Q: What does PET-OMat-S (machine-learned potential) give for NaAlSeS (C2)?
A: The speed of sound (shear waves, polycrystal) is 1.888 km s⁻¹ and the Debye characteristic temperature from elastic data is 214.1 K.

Task: estimate the HSE06 hybrid DFT result for BaCuGe3 (I4mm).
Answer: electronic density of states near the Fermi level (within about 0.4 eV) 0.197 states/eV per atom

Task: estimate the M06 result for MgCd2Te3 (P3m1).
Answer: calculated bandgap 2.27 eV

Q: What does DFT (PBEsol) give for SrHOI (P63mc)?
A: The B<sub>0</sub> is 34 GPa.

Task: estimate the HSE06+BSE result for β-beryllium oxide (+0.5% uniaxial strain along [001]).
Answer: E<sub>b</sub> (lowest direct exciton) 0.736 eV and real part of the complex refractive index at 589 nm with excitonic effects 1.755
Experiment gives unstrained BeO (hexagonal, P63mc) a refractive index of 1.72 (at 589 nm). Experiment gives unstrained BeO (wurtzite, P63mc) an exciton binding energy of 175 meV, or 0.175 eV.

Q: What does optB86b-vdW give for hexagonal LaCu<sub>2</sub>Ga<sub>3</sub> (P6/mmm)?
A: The volume is 17.3 Å^3/atom.

Task: estimate the r²SCAN+rVV10 result for hexagonal graphite (carbon) (started as P63/mmc).
Answer: ΔE vs. the cubic diamond phase -67.72 meV per atom

Q: What does HSE06 hybrid DFT give for tetragonal Ta<sub>2</sub>Mn (I4/mmm)?
A: The ΔH<sub>f</sub> is 0.25 eV/atom.